Simulation summary

OH-terminated α-cristobalite SiO2(101) bearing 4.9 single Si–OH groups per square nanometer, N atom (in C6H19GaN3; bonded to H, 2 C and Ga; donating an H bond to O) of reacted Ga(NMe2)3 (turned into C6H19GaN3 (with H from the slab, on O)), adsorbate coverage of 0.61 per nm² | r²SCAN+rVV10 (remark: other products may be lower) | length of the N–H bond: 1.02 Å | length of the N–C bond: 1.48 Å | length of the N–Ga bond: 2.07 Å | H···O distance as donor D in D–H···O: 2.13 Å | z coordinate relative to the highest non-hydrogen atom of the slab without adsorbate: 1.2 Å
amorphous Si3N4 slab terminated by NH2 (4.3 nm⁻²) and NH (4.3 nm⁻²), surface N atom (bonded to 2 H and Si, and to In of the adsorbate; 0.9 Å below the adsorbate-free surface's top heavy atom) beside intact adsorbed InMe3, adsorbate coverage of 0.86 per nm² | r²SCAN+rVV10 (remark: one small patch, and a learned potential made the glass; the surface is metastable, as it has a lower form; at best metastable, as a reacted form is lower) | length of the N–H bond: 1.02 Å | length of the N–Si bond: 1.79 Å | N–In bond length to the adsorbate: 2.38 Å
HfO2(001) (monoclinic, clean surface), N atom (bonded to 2 H and C, and to Hf of the surface; donating an H bond to O) of intact adsorbed aniline, adsorbate coverage of 0.95 per nm² | r²SCAN+rVV10 (remark: the surface is metastable, as it has a lower form) | length of the N–H bond: 1.02 Å | length of the N–C bond: 1.44 Å | d(N–Hf_surf): 2.37 Å | H···O distance as donor D in D–H···O: 2.15 Å | z coordinate relative to the highest non-hydrogen atom of the slab without adsorbate: 1.2 Å
Si(100)-(2×1), with one OH and one H on each dimer, and every OH on the same side of the row, N atom (in C12H33HfN4; bonded to H, 2 C and Hf) of reacted Hf(NEtMe)4 (turned into C12H33HfN4 (with H from the slab, on O)), coverage 0.42 per nm² | r²SCAN+rVV10 (remark: other products may be lower) | length of the N–H bond: 1.02 Å | minimum N–C bond length: 1.47 Å | maximum N–C bond length: 1.48 Å | length of the N–Hf bond: 2.41 Å | z coordinate relative to the highest non-hydrogen atom of the slab without adsorbate: 1.9 Å
AlN(10-10) with one NH2 on each surface Al atom and one H on each surface N atom, surface N atom (bonded to 2 H and Al, and to Al of the adsorbate; donating 2 H bonds to N; level with the adsorbate-free surface's top heavy atom; one of 2 alike) beside the adsorbed product of the step N-H* + AlBr3 → N-AlBr2* + HBr, adsorbate coverage of 1.08 per nm² | r²SCAN+rVV10 (remark: the product may have lower forms) | length of the N–H bond: 1.02 Å | length of the N–Al bond: 1.90 Å | N–Al bond length to the adsorbate: 2.04 Å | H-to-acceptor separation in the shortest hydrogen bond donated to nitrogen: 2.23 Å
bare Ru(0001), N atom (in C8H20N2Si; bonded to H, C and Si, and to Ru of the surface) of reacted SiH2(NHtBu)2 (split into C8H21N2Si (on Ru) and H (on Ru)), coverage 0.63 per nm² | r²SCAN+rVV10 (remark: other products may be lower) | length of the N–H bond: 1.02 Å | length of the N–C bond: 1.51 Å | length of the N–Si bond: 1.82 Å | d(N–Ru_surf): 2.25 Å | z coordinate relative to the highest non-hydrogen atom of the slab without adsorbate: 2.3 Å
amorphous Al2O3 with 7.2 OH groups/nm², N atom (in C10H31N5Ta; bonded to H, 2 C and Ta; donating an H bond to O) of reacted Ta(NMe2)5 (turned into C10H31N5Ta (with H from the slab, on O)), adsorbate coverage of 0.45 per nm² | r²SCAN+rVV10 (remark: one small patch, and a learned potential made the glass; the surface is metastable, as it has a lower form; other products may be lower) | length of the N–H bond: 1.03 Å | length of the N–C bond: 1.48 Å | length of the N–Ta bond: 2.32 Å | H···O distance as donor D in D–H···O: 1.89 Å | z coordinate relative to the highest non-hydrogen atom of the slab without adsorbate: 0.8 Å
p(2×1)-O/Mo(110) (0.5 ML, threefold hollow), N atom (bonded to H and 2 C) of intact adsorbed imidazole, adsorbate coverage of 0.89 per nm² | r²SCAN+rVV10 (remark: at best metastable, as a reacted form is lower) | length of the N–H bond: 1.01 Å | minimum N–C bond length: 1.34 Å | maximum N–C bond length: 1.37 Å | z coordinate relative to the highest non-hydrogen atom of the slab without adsorbate: 2.7 Å
pristine CoSi2(111) terminated by a complete Si–Co–Si triple layer, N atom (bonded to 2 H, and to Si and Co of the surface) of intact adsorbed NH2, adsorbate coverage of 0.91 per nm² | r²SCAN+rVV10 | length of the N–H bond: 1.01 Å | d(N–Si_surf): 1.77 Å | d(N–Co_surf): 2.06 Å | z coordinate relative to the highest non-hydrogen atom of the slab without adsorbate: 1.3 Å
pristine GaN (10-10) facet, surface N atom (bonded to H and 3 Ga; level with the adsorbate-free surface's top heavy atom) beside reacted HF (split into F (on Ga) and H (on N)), adsorbate coverage of 1.01 per nm² | r²SCAN+rVV10 (remark: other products may be lower) | length of the N–H bond: 1.02 Å | minimum N–Ga bond length: 1.93 Å | maximum N–Ga bond length: 1.95 Å
Ir(111) (clean surface), N atom (bonded to 3 H, and to Ir of the surface) of intact adsorbed NH3, adsorbate coverage of 0.98 per nm² | r²SCAN+rVV10 | length of the N–H bond: 1.02 Å | d(N–Ir_surf): 2.14 Å | z coordinate relative to the highest non-hydrogen atom of the slab without adsorbate: 2.2 Å